Relaxed structures from a DFT study of interstitial H near the interface of amorphous La2O3 on amorphous SiO2

They can include metastable forms and reference structures, such as a clean host or a free molecule. Learned potentials proposed many of the starting structures, and made any amorphous part.

A periodic cell (HLa36O124Si35, net moment 1 μB), relaxed in r2SCAN:
196
Lattice="11 0 0 0 11 0 0 0 26.0342" pbc="T T T"
O 4.562 5.699 0
La 4.903 10.37 0.042
Si 1.369 3.829 0.102
O 5.737 8.024 0.262
La 1.292 0.794 0.42
O 0.951 8.114 0.376
O 7.377 10.791 0.582
O 9.945 0.352 0.836
La 8.709 2.933 0.788
O 0.117 3.214 0.92
O 2.738 3.302 0.868
La 10.32 6.371 0.965
O 3 10.386 1.04
La 2.809 6.88 1.401
O 6.159 3.193 1.526
O 8.785 4.922 2.212
La 7.246 8.902 2.444
O 5.356 10.448 2.424
O 0.887 5.989 2.665
O 9.561 8.278 2.666
O 1.26 0.791 2.834
La 6.467 5.226 2.814
O 8.638 1.958 2.853
O 4.094 5.632 2.952
La 10.066 10.979 3.329
La 6.386 1.423 3.418
La 2.688 3.709 3.394
O 2.671 8.184 3.412
La 3.053 10.468 3.374
O 6.413 7.426 4.014
O 4.207 2.219 4.075
La 9.655 3.817 4.272
La 0.25 7.519 4.275
O 7.878 10.209 4.344
O 7.042 3.995 4.574
O 1.018 3.427 4.972
La 4.022 7.069 4.995
O 10.052 1.526 5.087
O 0.528 9.847 5.104
H 3.943 0.968 5.345
O 3.59 4.848 5.621
O 10.116 5.686 5.655
O 3.449 0.223 5.768
O 6.322 1.377 5.761
La 7.466 8.536 6.023
La 1.11 1.244 6.071
La 5.394 3.464 6.192
O 1.837 7.267 6.16
La 8.417 1.03 6.566
La 1.45 4.978 6.777
O 5.266 8.194 6.8
O 9.401 8.138 7.409
La 0.808 9.014 7.364
O 8.744 3.175 7.56
O 7.342 10.214 7.676
La 4.872 10.49 7.738
O 10.531 0.228 7.76
O 1.442 2.72 7.849
La 8.888 5.718 7.824
O 6.301 5.019 8.031
O 5.047 2.028 8.298
O 2.586 10.004 8.389
O 10.941 5.277 8.624
O 2.924 5.298 8.875
La 4.812 6.738 9.02
La 9.166 9.868 9.242
La 10.503 2.802 9.266
La 6.999 3.043 9.272
La 3.166 2.874 9.422
O 4.992 9.132 9.749
O 8.744 1.354 10.018
O 8.637 4.498 10.133
O 0.219 8.847 10.347
La 1.197 5.973 10.507
La 2.666 9.787 10.73
O 1.13 3.63 10.775
O 2.6 1.173 10.951
O 5.964 6.506 11.124
O 3.092 7.281 11.096
O 8.426 9.927 11.487
O 6.485 2.515 11.567
O 4.086 3.819 11.579
La 6.33 8.819 11.611
La 8.009 5.42 12.073
La 8.409 1.176 12.269
Si 5.341 3.234 12.448
O 4.93 10.587 12.355
La 1.984 2.553 12.628
La 10.232 8.78 12.578
O 10.655 6.299 12.653
La 4.203 6.136 12.792
O 10.942 1.451 12.941
O 1.534 9.659 13.026
O 8.808 3.424 13.224
O 5.946 4.5 13.236
O 1.909 5.059 13.194
O 4.618 2.096 13.41
O 8.163 7.629 13.353
Si 4.769 0.477 13.661
Si 0.548 5.643 13.842
O 5.659 7.752 13.864
O 9.498 10.66 14.021
O 3.355 0.165 14.4
Si 10.581 0.784 14.389
Si 2.052 10.188 14.446
O 6.112 0.332 14.609
Si 7.105 7.758 14.583
Si 9.431 3.509 14.699
O 10.73 4.506 14.681
O 0.942 6.832 14.933
O 0.904 0.149 15.128
O 9.925 2.044 15.242
O 3.52 6.366 15.434
O 2.494 8.907 15.357
O 7.337 9.129 15.432
O 8.271 4.083 15.699
O 7.385 6.57 15.668
Si 2.219 7.375 15.753
Si 6.691 10.517 15.898
O 5.635 4.742 16.206
Si 7.233 5.13 16.362
Si 4.228 5.411 16.604
O 7.795 0.39 16.704
O 5.433 10.251 16.89
O 3.101 4.297 16.952
O 2.083 7.348 17.37
O 0.978 2.861 17.736
O 4.468 6.395 17.869
Si 8.28 1.145 18.039
O 7.606 5.163 17.96
O 9.891 1.322 18.11
O 7.565 2.59 18.179
Si 2.385 3.517 18.175
Si 3.329 7.423 18.419
Si 5.193 9.877 18.436
O 3.927 8.898 18.549
O 3.421 2.365 18.627
Si 10.755 2.533 18.754
O 9.77 3.82 18.904
Si 8.146 3.939 18.877
O 6.544 9.169 19.036
O 4.845 0.221 19.273
O 7.867 0.359 19.383
O 1.973 4.513 19.395
Si 3.772 1.3 19.789
O 2.849 6.926 19.854
Si 7.606 9.915 20.017
O 0.361 2.15 20.219
O 2.433 0.528 20.271
O 9.047 9.205 20.268
O 7.636 4.042 20.41
Si 2.513 5.511 20.543
O 4.405 2.159 21.014
Si 1.105 0.993 21.089
O 3.861 4.817 21.099
O 0.32 8.177 21.247
O 0.057 10.779 21.199
Si 10.258 9.391 21.356
O 6.806 10.101 21.405
O 1.48 5.887 21.743
Si 4.411 3.524 21.877
Si 7.471 3.768 21.988
Si 1.327 7.431 22.279
O 2.852 8.043 22.268
O 5.896 3.842 22.382
O 1.639 1.537 22.523
O 8.007 2.296 22.459
O 8.201 4.925 22.83
O 9.548 9.384 22.798
Si 6.294 10.04 22.902
O 4.744 9.632 23.125
O 3.512 3.319 23.213
Si 3.868 8.301 23.477
O 6.376 0.498 23.601
O 7.161 8.969 23.745
Si 2.47 2.166 23.772
O 4.908 7.122 23.825
O 0.825 7.67 23.794
Si 7.568 1.597 23.87
O 8.993 7.077 24.015
Si 8.743 8.65 23.965
Si 8.337 5.61 24.287
O 8.803 0.787 24.567
O 1.374 2.943 24.704
O 0.942 10.236 24.742
O 3.378 1.281 24.775
O 7.015 2.672 24.905
O 3.044 8.586 24.859
O 6.88 5.875 24.99
Si 1.336 8.73 24.982
O 9.243 4.852 25.339
Si 5.542 6.753 25.304
O 9.142 9.241 25.416
La 4.887 3.414 25.728
Si 8.816 10.78 25.892
O 1.366 5.409 25.971

A periodic cell (HLa36O124Si35, charge +1), relaxed in HSE06:
196
Lattice="11 0 0 0 11 0 0 0 26.0342" pbc="T T T"
La 4.919 10.394 0.005
Si 1.366 3.843 0.108
O 0.989 8.123 0.347
O 5.723 8.063 0.274
La 1.29 0.8 0.415
O 7.379 10.804 0.578
O 9.935 0.395 0.832
La 8.711 2.979 0.76
O 0.113 3.225 0.919
O 2.734 3.341 0.883
La 10.352 6.399 0.905
O 3.04 10.457 1.03
La 2.812 6.916 1.413
O 6.153 3.298 1.543
O 8.823 4.983 2.188
O 5.397 10.504 2.405
La 7.233 8.987 2.483
O 0.891 6.068 2.632
O 9.568 8.426 2.731
O 1.2 0.7 2.839
O 8.625 2.025 2.83
La 6.515 5.323 2.794
O 4.127 5.692 2.968
La 10.025 0.015 3.299
La 6.344 1.525 3.348
La 3.135 10.58 3.331
La 2.759 3.739 3.38
O 2.695 8.244 3.436
O 4.062 2.014 3.836
O 6.403 7.506 4.046
La 9.708 3.871 4.181
La 0.278 7.59 4.231
O 7.847 10.273 4.416
O 7.065 4.151 4.574
O 1.047 3.462 4.91
La 4.026 7.118 4.975
O 10.033 1.599 5.066
O 0.415 9.846 5.25
H 3.964 0.922 5.44
O 3.635 4.862 5.606
O 10.142 5.714 5.644
O 6.29 1.568 5.663
O 3.438 0.203 5.843
La 1.084 1.26 5.987
La 7.444 8.58 6.049
O 1.822 7.288 6.17
La 5.508 3.645 6.26
La 8.333 1.086 6.456
La 1.478 4.984 6.727
O 5.268 8.24 6.85
La 0.808 8.986 7.377
O 8.692 3.168 7.619
O 9.233 8.105 7.626
O 7.321 10.307 7.65
O 10.503 0.388 7.82
O 1.502 2.709 7.763
La 8.923 5.69 7.761
La 4.849 10.463 7.79
O 6.343 5.116 8.027
O 5.144 2.133 8.311
O 2.578 9.881 8.429
O 10.969 5.227 8.584
O 2.955 5.29 8.861
La 10.564 2.72 9.134
La 4.793 6.777 9.056
La 9.178 10.027 9.214
La 7.044 3.117 9.341
La 3.199 2.861 9.358
O 5.011 9.161 9.787
O 8.813 1.421 10.095
O 8.551 4.735 10.152
O 0.132 8.908 10.389
La 1.233 5.881 10.475
O 1.144 3.582 10.699
La 2.641 9.789 10.757
O 2.609 1.152 10.867
O 6.054 6.621 11.107
O 3.121 7.238 11.079
O 8.385 9.866 11.416
O 4.116 3.803 11.517
O 6.491 2.446 11.594
La 6.269 8.891 11.7
La 7.999 5.421 12.17
La 8.45 1.192 12.291
Si 5.335 3.2 12.421
O 4.788 10.549 12.427
La 1.992 2.538 12.551
O 10.652 6.325 12.613
La 10.248 8.817 12.576
La 4.215 6.124 12.78
O 10.999 1.466 12.995
O 1.514 9.699 13.034
O 1.896 5.059 13.108
O 8.804 3.406 13.229
O 5.938 4.484 13.182
O 8.164 7.655 13.339
O 4.569 2.099 13.389
Si 4.694 0.488 13.706
Si 0.552 5.651 13.79
O 5.671 7.712 13.869
O 9.489 10.696 13.974
Si 10.584 0.788 14.418
O 3.278 0.229 14.456
Si 2.021 10.191 14.475
O 6.051 0.341 14.619
O 10.736 4.513 14.624
Si 7.118 7.772 14.587
Si 9.444 3.515 14.699
O 0.963 6.823 14.886
O 0.839 0.075 15.19
O 9.923 2.054 15.25
O 2.515 8.885 15.312
O 3.521 6.341 15.405
O 7.32 9.167 15.393
O 8.291 4.122 15.679
O 7.426 6.598 15.67
Si 2.23 7.36 15.726
Si 6.673 10.543 15.904
O 5.664 4.78 16.19
Si 7.259 5.16 16.369
Si 4.242 5.414 16.595
O 7.786 0.434 16.668
O 5.447 10.257 16.914
O 3.135 4.288 16.951
O 2.088 7.349 17.336
O 0.987 2.873 17.726
O 4.47 6.417 17.84
Si 8.285 1.166 18.018
O 7.632 5.179 17.958
O 9.894 1.343 18.094
O 7.578 2.611 18.186
Si 2.399 3.514 18.169
Si 3.326 7.433 18.396
O 3.919 8.906 18.532
Si 5.19 9.88 18.457
O 3.42 2.353 18.617
Si 10.766 2.544 18.747
O 9.786 3.833 18.899
Si 8.168 3.956 18.882
O 6.532 9.161 19.06
O 4.839 0.22 19.29
O 7.868 0.346 19.332
O 1.988 4.514 19.382
Si 3.772 1.307 19.794
O 2.842 6.931 19.823
Si 7.618 9.92 20.003
O 0.368 2.159 20.209
O 9.062 9.221 20.25
O 2.438 0.544 20.289
O 7.663 4.073 20.413
Si 2.51 5.523 20.526
O 4.4 2.186 21.004
Si 1.108 1.014 21.095
O 3.851 4.838 21.099
O 0.341 8.208 21.227
O 0.06 10.803 21.203
Si 10.27 9.411 21.338
O 6.845 10.145 21.396
O 1.478 5.913 21.721
Si 4.408 3.547 21.868
Si 7.47 3.815 21.988
O 2.875 8.052 22.244
Si 1.345 7.456 22.253
O 5.894 3.874 22.358
O 1.637 1.565 22.528
O 8.006 2.355 22.486
O 8.175 4.982 22.834
O 9.559 9.393 22.779
Si 6.312 10.072 22.88
O 4.764 9.657 23.086
O 3.523 3.338 23.212
Si 3.887 8.332 23.447
O 6.381 0.523 23.591
O 7.173 9.009 23.735
Si 2.477 2.191 23.772
O 4.926 7.164 23.825
O 0.853 7.706 23.769
Si 7.55 1.637 23.877
O 8.994 7.116 24.043
Si 8.752 8.688 23.954
Si 8.322 5.656 24.291
O 8.79 0.846 24.581
O 1.385 2.963 24.713
O 3.383 1.318 24.782
O 3.065 8.64 24.824
O 0.954 10.261 24.758
O 6.975 2.685 24.929
O 6.877 5.92 25.017
Si 1.364 8.757 24.958
O 9.233 4.888 25.334
Si 5.536 6.799 25.309
O 9.157 9.293 25.395
La 4.869 3.47 25.738
Si 8.812 10.818 25.884
O 1.353 5.423 25.983
O 4.545 5.748 26.027

A periodic cell (HLa36O124Si35, charge +1), relaxed in HSE06:
196
Lattice="11 0 0 0 11 0 0 0 26.0342" pbc="T T T"
O 4.585 5.712 0.005
Si 1.345 3.863 0.056
La 4.855 10.393 0.111
O 0.941 8.111 0.35
O 5.662 8.062 0.295
La 1.287 0.841 0.422
O 7.374 10.799 0.633
La 8.709 2.968 0.75
O 9.933 0.407 0.838
O 0.069 3.279 0.854
O 2.68 3.329 0.878
La 10.327 6.362 0.907
O 2.946 10.418 1.086
La 2.817 6.946 1.332
O 5.996 3.196 1.611
O 8.76 4.921 2.176
La 7.245 8.933 2.46
O 5.315 10.524 2.46
O 0.957 5.939 2.62
O 9.493 8.161 2.57
La 6.443 5.282 2.746
O 1.223 0.918 2.841
O 8.566 2.029 2.835
O 4.069 5.64 2.918
La 10.048 0.059 3.286
La 2.585 3.897 3.323
O 2.698 8.176 3.345
La 6.391 1.438 3.376
La 2.931 10.482 3.431
O 6.349 7.456 3.998
O 3.873 2.032 4.245
La 9.562 3.912 4.229
La 0.221 7.524 4.165
O 7.881 10.267 4.303
O 7.002 4.136 4.559
O 0.512 9.819 4.738
O 0.966 3.643 4.896
La 4.014 7.092 4.927
H 3.992 1.453 5.015
O 10.053 1.639 5.042
O 3.587 4.868 5.586
O 10.03 5.786 5.625
O 6.275 1.498 5.681
La 1.154 1.527 5.848
O 3.036 10.853 5.96
O 1.817 7.335 6.053
La 7.325 8.572 6.058
La 5.456 3.624 6.252
La 8.406 1.037 6.503
La 1.434 5.13 6.783
O 5.184 8.23 6.818
La 1.372 9.438 6.98
O 8.661 3.126 7.561
O 7.309 10.33 7.606
O 10.559 10.976 7.57
La 8.805 5.638 7.748
La 4.842 10.59 7.717
O 1.406 2.792 7.767
O 8.741 7.921 7.763
O 6.294 5.021 8.04
O 5.03 2.106 8.276
O 10.914 5.297 8.607
O 2.781 9.945 8.645
O 2.913 5.429 8.823
La 4.821 6.849 9.066
La 9.299 9.763 9.123
La 7.009 3.001 9.302
La 10.521 2.953 9.272
La 3.141 2.976 9.373
O 5.162 9.186 9.802
O 8.874 1.398 9.993
O 8.596 4.539 10.136
La 1.188 6.144 10.448
O 0.042 8.512 10.46
O 1.161 3.725 10.738
O 2.65 1.259 10.902
La 2.902 9.877 10.878
O 6.142 6.612 11.091
O 3.216 7.301 11.096
O 8.488 9.841 11.376
O 4.181 3.821 11.501
O 6.527 2.408 11.578
La 6.384 8.879 11.689
La 8.039 5.38 12.135
La 8.538 1.163 12.195
Si 5.386 3.191 12.405
O 4.865 10.568 12.428
La 2.011 2.626 12.577
O 10.687 6.283 12.633
La 10.276 8.764 12.616
La 4.265 6.121 12.775
O 0.036 1.492 12.982
O 1.559 9.704 13.024
O 8.844 3.39 13.215
O 6.008 4.472 13.16
O 1.972 5.09 13.184
O 8.197 7.614 13.345
O 4.608 2.112 13.387
Si 4.741 0.505 13.712
Si 0.592 5.643 13.82
O 5.703 7.706 13.863
O 9.514 10.719 13.945
O 3.318 0.226 14.442
Si 10.608 0.804 14.399
Si 2.048 10.202 14.468
O 6.08 0.356 14.64
O 10.777 4.49 14.635
Si 7.145 7.757 14.586
Si 9.468 3.507 14.691
O 0.962 6.836 14.911
O 0.865 0.091 15.17
O 9.948 2.052 15.255
O 2.521 8.9 15.325
O 3.539 6.366 15.414
O 7.356 9.168 15.367
O 8.307 4.127 15.66
O 7.441 6.604 15.691
Si 2.241 7.374 15.736
Si 6.703 10.53 15.903
O 5.672 4.787 16.181
Si 7.271 5.154 16.363
Si 4.253 5.425 16.595
O 7.813 0.405 16.692
O 3.14 4.301 16.944
O 5.472 10.224 16.902
O 2.1 7.353 17.348
O 0.993 2.879 17.724
O 4.481 6.414 17.853
Si 8.3 1.153 18.034
O 7.639 5.165 17.954
O 9.909 1.333 18.114
O 7.593 2.6 18.179
Si 2.401 3.532 18.163
Si 3.338 7.434 18.406
Si 5.199 9.878 18.448
O 3.926 8.91 18.535
O 3.424 2.374 18.618
Si 10.778 2.545 18.749
O 9.794 3.829 18.903
Si 8.175 3.946 18.879
O 6.532 9.166 19.074
O 4.847 0.233 19.257
O 7.871 0.354 19.359
O 1.984 4.537 19.371
Si 3.779 1.311 19.776
O 2.861 6.939 19.84
Si 7.603 9.93 20.026
O 0.389 2.167 20.211
O 2.447 0.538 20.268
O 9.041 9.22 20.273
O 7.668 4.058 20.41
Si 2.506 5.53 20.529
O 4.409 2.175 20.996
Si 1.119 1.003 21.078
O 3.832 4.823 21.108
O 0.323 8.21 21.234
O 0.061 10.802 21.18
Si 10.26 9.419 21.343
O 6.815 10.155 21.413
O 1.475 5.924 21.724
Si 4.409 3.534 21.862
Si 7.467 3.823 21.987
O 5.89 3.877 22.35
Si 1.332 7.466 22.26
O 2.857 8.073 22.263
O 1.653 1.53 22.52
O 8.003 2.372 22.514
O 8.158 5.008 22.82
O 9.558 9.432 22.79
Si 6.293 10.08 22.904
O 4.747 9.665 23.124
O 3.538 3.301 23.214
Si 3.863 8.344 23.474
O 6.368 0.535 23.608
O 7.167 9.009 23.737
Si 2.475 2.168 23.763
O 4.891 7.162 23.844
O 0.83 7.72 23.772
Si 7.527 1.654 23.897
O 9.017 7.134 24.024
Si 8.749 8.706 23.953
Si 8.325 5.684 24.273
O 8.761 0.87 24.622
O 1.377 2.963 24.678
O 3.359 1.31 24.81
O 0.932 10.274 24.779
O 6.949 2.704 24.949
O 3.033 8.635 24.853
O 6.901 5.986 25.015
Si 1.326 8.765 24.97
O 9.213 4.89 25.315
Si 5.53 6.801 25.313
O 9.137 9.308 25.399
La 4.822 3.426 25.739
O 1.376 5.438 25.92
Si 8.794 10.823 25.908

A periodic cell (HLa36O124Si35, net moment 1 μB), relaxed in HSE06:
196
Lattice="11 0 0 0 11 0 0 0 26.0342" pbc="T T T"
Si 1.329 3.876 0.217
O 5.7 8.099 0.182
O 0.933 8.177 0.279
La 1.307 0.776 0.442
O 7.377 10.855 0.498
La 8.554 3.008 0.711
O 9.932 0.43 0.771
La 10.216 6.529 0.819
O 2.749 3.467 0.953
O 3.036 10.397 1.007
O 0.103 3.254 1.093
La 2.708 6.911 1.346
O 6.141 3.354 1.405
O 8.779 5.008 2.089
O 5.388 10.624 2.36
O 0.715 6.033 2.519
O 9.502 8.362 2.533
La 7.237 9.088 2.463
O 1.245 0.672 2.811
O 8.635 2.131 2.832
La 6.563 5.455 2.846
O 4.205 5.954 2.882
La 10.05 0.045 3.262
La 3.204 10.529 3.341
La 3.361 3.839 3.425
O 2.544 8.231 3.356
La 6.373 1.618 3.461
La 10.39 3.814 3.559
O 6.374 7.634 4.001
O 5.763 3.872 4.093
La 0.297 7.668 4.117
O 3.795 1.734 4.186
O 7.874 10.398 4.297
O 1.449 3.685 4.694
O 10.405 1.781 4.916
La 4.025 7.251 4.968
O 0.122 9.829 5.03
H 9.282 5.738 5.316
O 10.252 5.61 5.351
La 1.606 1.5 5.548
O 6.694 1.849 5.697
O 3.748 5.074 5.723
O 3.015 10.478 6.022
O 1.766 7.333 6.075
La 7.464 8.536 6.068
La 8.687 1.057 6.337
La 5.535 3.676 6.388
La 1.568 5.072 6.746
O 5.334 8.172 6.848
La 1.285 9.409 7.088
O 7.482 10.373 7.532
O 1.684 2.684 7.582
O 8.821 3.005 7.757
O 8.878 7.856 7.843
La 4.873 10.376 7.796
O 10.597 0.209 7.917
La 8.799 5.546 8.063
O 5.112 1.942 8.319
O 6.327 4.91 8.268
O 10.998 5.153 8.561
O 2.877 9.588 8.707
O 2.952 5.283 8.856
La 10.727 2.49 9.041
La 4.863 6.763 9.109
La 9.209 9.826 9.193
La 3.248 2.842 9.341
La 7.112 2.801 9.36
O 5.443 9.025 9.715
O 8.95 1.326 10.156
O 8.483 4.6 10.235
La 1.223 5.866 10.428
O 0.193 8.773 10.597
O 1.173 3.558 10.663
O 2.508 1.108 10.801
La 2.546 9.696 10.913
O 3.183 7.204 11.117
O 6.068 6.547 11.22
O 4.157 3.7 11.511
O 8.448 9.792 11.468
O 6.51 2.281 11.642
La 6.316 8.844 11.744
La 7.98 5.328 12.228
La 8.558 1.107 12.321
Si 5.352 3.078 12.432
O 4.675 10.435 12.44
La 1.985 2.502 12.506
O 10.611 6.217 12.637
La 10.237 8.723 12.685
La 4.243 6.043 12.788
O 0.052 1.414 13.117
O 1.891 4.991 13.126
O 5.947 4.351 13.216
O 1.472 9.653 13.176
O 8.827 3.322 13.291
O 4.533 1.994 13.382
O 8.129 7.598 13.399
Si 4.658 0.388 13.711
Si 0.541 5.574 13.799
O 5.628 7.65 13.946
O 9.517 10.651 14.08
Si 10.611 0.739 14.532
O 3.292 0.149 14.554
O 6.052 0.235 14.573
Si 7.079 7.715 14.637
Si 2.013 10.142 14.598
O 10.745 4.459 14.686
Si 9.458 3.454 14.758
O 0.948 6.781 14.87
O 0.852 0.033 15.337
O 9.94 2.011 15.351
O 3.491 6.258 15.418
O 2.509 8.822 15.415
O 7.29 9.098 15.473
O 8.288 4.07 15.721
O 7.404 6.538 15.708
Si 2.206 7.281 15.742
Si 6.655 10.504 15.902
O 5.641 4.703 16.199
Si 7.232 5.098 16.383
O 7.769 0.421 16.642
Si 4.219 5.34 16.603
O 5.419 10.301 16.925
O 3.117 4.213 16.978
O 2.048 7.225 17.354
O 0.924 2.853 17.759
O 4.456 6.353 17.842
Si 8.238 1.144 18.005
O 7.588 5.154 17.974
O 9.843 1.311 18.148
O 7.531 2.588 18.175
Si 2.346 3.476 18.194
Si 3.307 7.372 18.381
Si 5.132 9.855 18.443
O 3.875 8.86 18.457
O 3.336 2.3 18.673
Si 10.71 2.522 18.787
Si 8.104 3.928 18.892
O 9.721 3.801 18.951
O 6.469 9.117 19.037
O 4.746 0.154 19.327
O 7.768 0.319 19.297
O 1.939 4.508 19.382
Si 3.698 1.254 19.846
O 2.853 6.907 19.83
Si 7.566 9.884 19.961
O 0.326 2.154 20.247
O 9.03 9.214 20.174
O 2.368 0.507 20.373
O 7.539 4.065 20.395
Si 2.477 5.508 20.524
O 4.341 2.138 21.045
O 3.805 4.797 21.091
Si 1.036 1.008 21.157
O 0.304 8.21 21.156
O 10.974 10.806 21.232
Si 10.213 9.392 21.292
O 6.824 10.089 21.368
O 1.442 5.924 21.706
Si 4.332 3.513 21.889
Si 7.387 3.815 21.973
Si 1.305 7.48 22.204
O 2.825 8.087 22.185
O 7.978 2.367 22.429
O 5.817 3.836 22.389
O 1.538 1.58 22.591
O 9.475 9.316 22.711
O 8.086 5.01 22.785
Si 6.269 10.073 22.844
O 4.711 9.693 23.019
O 3.41 3.353 23.215
Si 3.844 8.364 23.386
O 6.355 0.536 23.516
O 4.901 7.203 23.733
O 0.793 7.754 23.707
O 7.113 9.024 23.732
Si 7.528 1.637 23.816
Si 2.397 2.202 23.83
Si 8.686 8.682 23.935
O 8.903 7.108 24.082
Si 8.229 5.638 24.266
O 8.78 0.855 24.499
O 0.945 10.313 24.698
O 3.357 1.343 24.801
O 1.331 2.931 24.839
O 3.021 8.649 24.759
O 6.936 2.686 24.85
Si 1.328 8.802 24.895
O 6.769 5.879 24.971
Si 5.462 6.835 25.241
O 9.149 4.851 25.278
O 9.153 9.32 25.337
La 4.85 3.55 25.667
Si 8.815 10.85 25.822
O 1.24 5.429 25.945
O 4.415 5.817 25.913
La 4.917 10.439 26.03

A periodic cell (La36O124Si35), relaxed in r2SCAN:
195
Lattice="11 0 0 0 11 0 0 0 26.0342" pbc="T T T"
O 4.528 5.804 0.086
La 4.913 10.448 0.054
Si 1.308 3.894 0.232
O 5.767 8.103 0.262
O 0.837 8.223 0.304
La 1.319 0.796 0.456
O 7.374 10.873 0.549
O 9.932 0.457 0.777
La 8.601 3.005 0.75
O 2.717 3.406 0.949
La 10.181 6.535 0.883
O 3.014 10.34 1.044
O 0.06 3.292 1.082
O 6.018 3.272 1.424
La 2.661 7.036 1.396
O 8.666 5.054 2.099
O 5.358 10.612 2.427
La 7.238 9.08 2.513
La 6.347 5.475 2.635
O 0.596 6.056 2.645
O 9.52 8.45 2.641
O 1.251 0.75 2.816
O 8.565 2.125 2.863
O 4.058 6.001 2.932
La 10.058 0.072 3.26
La 3.227 3.86 3.424
O 2.434 8.26 3.397
La 3.144 10.524 3.436
La 6.336 1.658 3.459
La 10.211 4.004 3.791
O 6.409 7.55 4.033
O 5.81 3.965 4.124
La 0.195 7.64 4.29
O 3.722 1.827 4.409
O 7.897 10.37 4.377
O 1.357 3.672 4.721
O 10.332 1.815 4.92
La 3.976 7.351 5.049
O 0.333 9.977 5.07
O 10.126 5.612 5.52
La 1.484 1.515 5.58
O 6.604 1.804 5.724
O 3.651 5.123 5.666
O 3.339 10.015 5.904
La 7.493 8.509 6.088
O 1.754 7.389 6.227
La 8.643 1.03 6.331
La 5.255 3.542 6.367
La 1.547 5.065 6.769
O 5.413 8.018 6.96
La 1.401 9.524 7.117
O 1.673 2.677 7.577
O 7.475 10.324 7.571
O 8.872 3.013 7.65
La 8.938 5.504 7.75
O 8.999 7.874 7.731
La 4.944 10.419 7.727
O 10.618 0.276 7.815
O 6.413 4.886 7.976
O 5.121 1.913 8.32
O 0.007 5.06 8.608
O 2.807 10.67 8.674
O 3.007 5.223 8.811
La 10.69 2.531 9.047
La 4.904 6.606 9.013
La 9.348 9.82 9.142
La 7.126 2.861 9.264
La 3.157 2.391 9.416
O 5.021 9.039 9.731
O 8.921 1.297 10.085
O 8.518 4.572 10.125
La 1.337 5.731 10.439
O 0.288 8.85 10.453
O 1.216 3.414 10.714
La 2.734 9.72 10.835
O 6.14 6.523 11.104
O 3.202 7.137 11.087
O 2.655 1.024 11.208
O 8.482 9.741 11.368
O 4.14 3.68 11.474
O 6.516 2.299 11.55
La 6.338 8.798 11.627
La 8.054 5.315 12.126
La 8.512 1.069 12.257
Si 5.37 3.089 12.369
O 4.843 10.446 12.414
O 10.638 6.212 12.6
La 10.318 8.723 12.585
La 1.997 2.512 12.694
La 4.274 6.033 12.764
O 10.989 1.365 13.018
O 5.987 4.368 13.14
O 1.921 5.017 13.123
O 1.575 9.597 13.088
O 8.823 3.294 13.243
O 8.186 7.615 13.338
O 4.623 2.015 13.391
Si 4.746 0.403 13.683
Si 0.552 5.579 13.782
O 5.678 7.673 13.854
O 9.515 10.581 14.044
O 3.358 0.132 14.489
Si 10.599 0.697 14.453
Si 2.074 10.126 14.513
O 6.122 0.259 14.583
O 10.765 4.42 14.628
Si 7.128 7.715 14.568
Si 9.46 3.42 14.709
O 0.945 6.777 14.868
O 0.898 0.039 15.213
O 9.952 1.972 15.295
O 3.511 6.27 15.396
O 2.53 8.826 15.389
O 7.314 9.07 15.458
O 7.421 6.505 15.623
O 8.305 4.034 15.696
Si 2.218 7.287 15.721
Si 6.695 10.481 15.897
O 5.643 4.695 16.157
Si 7.244 5.08 16.331
Si 4.229 5.34 16.58
O 7.81 0.368 16.678
O 3.116 4.216 16.947
O 5.438 10.284 16.904
O 2.06 7.228 17.335
O 0.918 2.872 17.734
O 4.462 6.34 17.835
O 7.578 5.143 17.933
Si 8.247 1.13 18.029
O 9.854 1.311 18.153
O 7.526 2.575 18.166
Si 2.341 3.496 18.175
Si 3.316 7.373 18.369
O 3.885 8.863 18.442
Si 5.141 9.861 18.426
O 3.326 2.32 18.675
Si 10.711 2.539 18.773
O 9.71 3.812 18.937
Si 8.088 3.927 18.874
O 6.475 9.137 19.048
O 4.745 0.171 19.3
O 7.783 0.34 19.352
O 1.931 4.541 19.353
Si 3.695 1.262 19.837
O 2.857 6.93 19.828
Si 7.548 9.9 20.004
O 0.343 2.184 20.233
O 9.002 9.211 20.238
O 2.366 0.509 20.371
O 7.526 4.064 20.388
Si 2.472 5.525 20.512
O 4.344 2.138 21.045
Si 1.029 1.025 21.145
O 3.801 4.802 21.072
O 0.313 8.24 21.189
O 10.951 10.835 21.222
Si 10.207 9.413 21.331
O 6.768 10.096 21.4
O 1.431 5.928 21.697
Si 4.324 3.52 21.881
Si 7.379 3.809 21.972
Si 1.299 7.475 22.23
O 2.838 8.048 22.248
O 7.954 2.35 22.427
O 5.807 3.845 22.399
O 1.517 1.599 22.584
O 8.086 4.995 22.797
O 9.493 9.354 22.767
Si 6.246 10.07 22.893
O 4.698 9.66 23.119
O 3.392 3.37 23.203
Si 3.83 8.325 23.476
O 6.324 0.541 23.559
O 0.769 7.737 23.733
Si 7.519 1.636 23.832
Si 2.364 2.229 23.824
O 7.113 9.02 23.76
O 4.875 7.158 23.853
Si 8.691 8.683 23.966
O 8.914 7.106 24.072
Si 8.258 5.627 24.277
O 8.765 0.828 24.503
O 0.941 10.327 24.677
O 3.322 1.36 24.799
O 1.307 2.989 24.82
O 2.98 8.604 24.837
O 6.958 2.706 24.867
Si 1.28 8.808 24.914
O 6.81 5.872 25.017
O 9.198 4.846 25.279
Si 5.509 6.821 25.34
O 9.134 9.306 25.39
La 4.819 3.518 25.628
Si 8.805 10.851 25.849
O 1.274 5.469 26.03
